## monoclinic ZrO2 in P21/c, Cr on Zr's site, net spin 3 μB at charge -1 and 4 μB at charge -2
HISS results
remark: such values missed their lab check
structural relaxation energy of the q = -1 state from the atomic positions of the q = -2 state: 2.18 eV
structural relaxation energy of the q = -2 state from the atomic positions of the q = -1 state: 1.49 eV

## monoclinic HfO$_2$, $\mathrm{Cu_{i}}$ defect, N↑ − N↓ equivalent to 0 μB at q = +1 and 1 μB at q = 0
DD-r2SCAN results
remark: one charge is never the lowest (negative U); from an extrapolated curve; such values missed their lab check
structural relaxation energy of the q = 0 state from the atomic positions of the q = +1 state: 1.08 eV
Huang–Rhys factor in charge state 0, starting from the geometry of charge state +1: 31

## alpha-Al$_2$O$_3$ in R$\bar{3}$c, rhombohedral, $\mathrm{V_{Al}}$ defect, N↑ − N↓ equivalent to 1 μB at q = -2 and 0 μB at q = -3
hybrid DFT (HSE06) results
remark: such values missed their lab check
structural relaxation energy of the q = -2 state from the atomic positions of the q = -3 state: 1.03 eV
Huang–Rhys factor in charge state -2, starting from the geometry of charge state -3: 14
effective phonon energy ħΩ in charge state -2, along the -2/-3 configuration coordinate: 59 meV
structural relaxation energy of the q = -3 state from the atomic positions of the q = -2 state: 1.52 eV
Huang–Rhys factor in charge state -3, starting from the geometry of charge state -2: 21
effective phonon energy ħΩ in charge state -3, along the -2/-3 configuration coordinate: 67 meV

## diamond cubic Si, $\mathrm{H_{i}}$-$\mathrm{Zn_{Si}}$ pair, N↑ − N↓ equivalent to 1 μB at q = 0 and 0 μB at q = -1
HISS results
remark: such values missed their lab check
structural relaxation energy of the q = 0 state from the atomic positions of the q = -1 state: 0.16 eV
Huang–Rhys factor in charge state 0, starting from the geometry of charge state -1: 6.7
effective phonon energy ħΩ in charge state 0, along the 0/-1 configuration coordinate: 24 meV
structural relaxation energy of the q = -1 state from the atomic positions of the q = 0 state: 0.21 eV
Huang–Rhys factor in charge state -1, starting from the geometry of charge state 0: 7.0
effective phonon energy ħΩ in charge state -1, along the 0/-1 configuration coordinate: 30 meV

## wurtzite GaN in P63mc, interstitial Mo, net spin 2 μB at charge +2 and 1 μB at charge +1
hybrid DFT (HSE06) results
remark: such values missed their lab check
structural relaxation energy of the q = +2 state from the atomic positions of the q = +1 state: 0.66 eV
Huang–Rhys factor in charge state +2, starting from the geometry of charge state +1: 35
effective phonon energy ħΩ in charge state +2, along the +2/+1 configuration coordinate: 15 meV
structural relaxation energy of the q = +1 state from the atomic positions of the q = +2 state: 0.66 eV
Huang–Rhys factor in charge state +1, starting from the geometry of charge state +2: 32
effective phonon energy ħΩ in charge state +1, along the +2/+1 configuration coordinate: 17 meV

## c-In$_2$O$_3$, $\mathrm{Bi_{In}}$ defect, 6-coordinate In site, mean In–O bond length 2.19 Å, spin-only moments 1 μB (charge +1) and 0 μB (charge 0)
DD-r2SCAN results
remark: such values missed their lab check
structural relaxation energy of the q = +1 state from the atomic positions of the q = 0 state: 0.81 eV
Huang–Rhys factor in charge state +1, starting from the geometry of charge state 0: 15
effective phonon energy ħΩ in charge state +1, along the +1/0 configuration coordinate: 50 meV
structural relaxation energy of the q = 0 state from the atomic positions of the q = +1 state: 0.81 eV
Huang–Rhys factor in charge state 0, starting from the geometry of charge state +1: 15
effective phonon energy ħΩ in charge state 0, along the +1/0 configuration coordinate: 49 meV

## 4H-SiC, $\mathrm{O_{i}}$ defect, total spin moment of 1 μB in the +1 charge state and 0 μB in the 0 charge state, with a metastable structure in the 0 charge state
DFT (r2SCAN) results
remark: such values missed their lab check
structural relaxation energy of the q = +1 state from the atomic positions of the q = 0 state: 0.63 eV
Huang–Rhys factor in charge state +1, starting from the geometry of charge state 0: 14
effective phonon energy ħΩ in charge state +1, along the +1/0 configuration coordinate: 42 meV
structural relaxation energy of the q = 0 state from the atomic positions of the q = +1 state: 1.33 eV
Huang–Rhys factor in charge state 0, starting from the geometry of charge state +1: 21
effective phonon energy ħΩ in charge state 0, along the +1/0 configuration coordinate: 63 meV

## hexagonal La$_2$O$_3$, $\mathrm{V_{O}}$ defect, at the O site with 4 La neighbors (average distance 2.39 Å), spin moment 0 μB in the +2 charge state and 1 μB in the +1 charge state, with the +1 charge state in a metastable structure
DD-r2SCAN results
remark: such values missed their lab check
structural relaxation energy of the q = +2 state from the atomic positions of the q = +1 state: 1.10 eV
Huang–Rhys factor in charge state +2, starting from the geometry of charge state +1: 40
effective phonon energy ħΩ in charge state +2, along the +2/+1 configuration coordinate: 22 meV
structural relaxation energy of the q = +1 state from the atomic positions of the q = +2 state: 1.17 eV
Huang–Rhys factor in charge state +1, starting from the geometry of charge state +2: 42
effective phonon energy ħΩ in charge state +1, along the +2/+1 configuration coordinate: 23 meV

## beta-Ga$_2$O$_3$, $\mathrm{Cr_{Ga}}$ defect, at the Ga site with 4 O neighbors (average distance 1.84 Å), spin moment 1 μB in the +2 charge state and 2 μB in the +1 charge state, with the +1 charge state in a metastable structure
HISS results
remark: such values missed their lab check
structural relaxation energy of the q = +2 state from the atomic positions of the q = +1 state: 1.28 eV
Huang–Rhys factor in charge state +2, starting from the geometry of charge state +1: 24
effective phonon energy ħΩ in charge state +2, along the +2/+1 configuration coordinate: 48 meV
structural relaxation energy of the q = +1 state from the atomic positions of the q = +2 state: 1.36 eV
Huang–Rhys factor in charge state +1, starting from the geometry of charge state +2: 26
effective phonon energy ħΩ in charge state +1, along the +2/+1 configuration coordinate: 48 meV

## alpha-quartz SiO2 in P3221, As on Si's site next to interstitial H, net spin 0 μB at charge 0 and 1 μB at charge -1
DD-r2SCAN results
remark: it has rearranged away from the named sites; one charge is never the lowest (negative U); from an extrapolated curve; such values missed their lab check
structural relaxation energy of the q = -1 state from the atomic positions of the q = 0 state: 2.41 eV

## ordered Hf$_{0.5}$Zr$_{0.5}$O$_2$ in Pc, monoclinic, $\mathrm{V_{Zr}}$ defect, total spin moment of 0 μB in the -2 charge state and 1 μB in the -3 charge state, with a metastable structure in the -2 charge state
DD-r2SCAN results
remark: a lower electronic state was found; one charge is never the lowest (negative U); such values missed their lab check
structural relaxation energy of the q = -2 state from the atomic positions of the q = -3 state: 2.44 eV
Huang–Rhys factor in charge state -2, starting from the geometry of charge state -3: 44
effective phonon energy ħΩ in charge state -2, along the -2/-3 configuration coordinate: 53 meV
effective phonon energy ħΩ in charge state -3, along the -2/-3 configuration coordinate: 30 meV

## ZnGaInO$_4$ in P2/m, monoclinic, $\mathrm{O_{i}}$ defect, no cation disorder, net spin moment per supercell 1 μB in charge state +1 and 0 μB in charge state 0
hybrid DFT (HSE06) results
remark: from an extrapolated curve; such values missed their lab check
structural relaxation energy of the q = +1 state from the atomic positions of the q = 0 state: 1.20 eV
Huang–Rhys factor in charge state +1, starting from the geometry of charge state 0: 35

## diamond (C), $\mathrm{Ga_{C}}$ defect, N↑ − N↓ equivalent to 2 μB at q = +1 and 1 μB at q = 0
DD-r2SCAN results
remark: such values missed their lab check
structural relaxation energy of the q = +1 state from the atomic positions of the q = 0 state: 0.19 eV
Huang–Rhys factor in charge state +1, starting from the geometry of charge state 0: 2.8
effective phonon energy ħΩ in charge state +1, along the +1/0 configuration coordinate: 68 meV
structural relaxation energy of the q = 0 state from the atomic positions of the q = +1 state: 0.24 eV
Huang–Rhys factor in charge state 0, starting from the geometry of charge state +1: 2.9
effective phonon energy ħΩ in charge state 0, along the +1/0 configuration coordinate: 83 meV

## β-Si$_3$N$_4$, $\mathrm{Si_{i}}$ defect, total spin moment of 1 μB in the +3 charge state and 0 μB in the +2 charge state, with a metastable structure in the +2 charge state
hybrid DFT (HSE06) results
remark: such values missed their lab check
structural relaxation energy of the q = +3 state from the atomic positions of the q = +2 state: 1.10 eV
Huang–Rhys factor in charge state +3, starting from the geometry of charge state +2: 19
effective phonon energy ħΩ in charge state +3, along the +3/+2 configuration coordinate: 52 meV
structural relaxation energy of the q = +2 state from the atomic positions of the q = +3 state: 1.25 eV
Huang–Rhys factor in charge state +2, starting from the geometry of charge state +3: 25
effective phonon energy ħΩ in charge state +2, along the +3/+2 configuration coordinate: 44 meV

## diamond-cubic Ge in Fd-3m, Ag on Ge's site, net spin 1 μB at charge -2 and 0 μB at charge -3
DFT (r2SCAN) results
remark: one charge would lose its carrier to a band; such values missed their lab check
structural relaxation energy of the q = -2 state from the atomic positions of the q = -3 state: 0.05 eV
Huang–Rhys factor in charge state -2, starting from the geometry of charge state -3: 4.6
effective phonon energy ħΩ in charge state -2, along the -2/-3 configuration coordinate: 11 meV
structural relaxation energy of the q = -3 state from the atomic positions of the q = -2 state: 0.06 eV
Huang–Rhys factor in charge state -3, starting from the geometry of charge state -2: 5.3
effective phonon energy ħΩ in charge state -3, along the -2/-3 configuration coordinate: 12 meV

## zinc-blende Si$_{0.5}$Ge$_{0.5}$ in F$\bar{4}$3m, cubic, $\mathrm{Mn_{i}}$ defect, ordered compound, not a random alloy, M$_{tot}$(q = +1) = 4 μB, M$_{tot}$(q = 0) = 3 μB
hybrid DFT (HSE06) results
remark: the spin is unsure; such values missed their lab check
structural relaxation energy of the q = +1 state from the atomic positions of the q = 0 state: 0.09 eV
Huang–Rhys factor in charge state +1, starting from the geometry of charge state 0: 5.3
effective phonon energy ħΩ in charge state +1, along the +1/0 configuration coordinate: 17 meV
structural relaxation energy of the q = 0 state from the atomic positions of the q = +1 state: 0.08 eV
Huang–Rhys factor in charge state 0, starting from the geometry of charge state +1: 4.7
effective phonon energy ħΩ in charge state 0, along the +1/0 configuration coordinate: 17 meV